Crystal; Symmetry; System; measured; Functional; Remark; Result
Br6CdCs2Pd; I4/mmm; -; -; HSE06 hybrid DFT; doubtful: two programs disagree under PBEsol; lattice constant c 11.83 Å
HfO2TiZr2; P1; -; -; r2SCAN meta-GGA; -; longest distance from Zr to its first shell of neighbours 2.375 Å
K2Sb2SSe3; P1; at 4 GPa; -; DFT (PBEsol); -; hole mass (harmonic mean over directions) 0.405 m_e
Tm3PbB; Pm-3m; -; -; DFT (PBEsol); -; "lattice constant a 4.946 Å; density 9.950 g/cm³; mean distance to the nearest neighbour 2.678 Å"
PbPdZr; F-43m; on the lattice of TiPdPb; -; GW (G0W0 from LDA); -; calculated smallest direct gap 1.372 eV
Mo4Nb3Ta3W4; Amm2; Amm2 order with 33% unlike pairs; -; r2SCAN meta-GGA; -; "density 13.86 g/cm³; mean distance to the nearest neighbour 2.727 Å; lattice constant a 3.203 Å; lattice constant b 4.589 Å; lattice constant c 31.64 Å"
Nb3Pt2Ti3; Pmm2; -; -; r2SCAN meta-GGA; -; bulk modulus 196 GPa
A15 CoV3; -; -; a = 4.675 Å (cubic); r2SCAN meta-GGA; -; "lattice constant a 4.615 Å; density 7.153 g/cm³; mean distance to the nearest neighbour 2.376 Å; shortest distance from V to its first shell of neighbours 2.308 Å; longest distance from V to its first shell of neighbours 2.826 Å"
CrGeMnV; F-43m; -; -; DFT-LDA; doubtful; volume 11.6 Å³/atom
Mg3WN4; C2/m; -; -; r2SCAN meta-GGA; -; volume 12.1 Å³/atom
WSe2; P-6m2; at 1.5 GPa; -; DFT-LDA; -; mean electron effective mass 0.46 m_e
SiTi5; Cmmm; -; -; MACE-MPA-0 (machine-learned potential); -; bulk modulus 124 GPa